DFT results

Compound, Case, Method, Remark, Segregation energy from its most stable site in bulk Cu (negative if bound) [eV]
interstitial O at the Σ27 35.4° asymmetric GB (1 -4 1)/(-11 -4 5) in fcc Cu, "MLIP stability rank 30/91 (rank 1 most stable), solute coverage 1.23 atoms/nm²", DFT-PBEsol, not checked against measurements, -0.83